Simulation summary

Task: estimate the r²SCAN on r²SCAN+rVV10 geometries result for a surface Ir atom (bonded to 9 Ir, and to Cl of the adsorbate; 1.2 Å below the adsorbate-free surface's top heavy atom) beside intact adsorbed AlMe2Cl on Ir(111), with a quarter layer of O in fcc hollows (2×2) (coverage 0.98 per nm²) (remark: at best metastable, as a reacted form is lower).
Answer: ground-state QTAIM charge of Ir 0.09 e and net Bader charge of the core-ionized iridium atom, core-hole charge included -0.08 e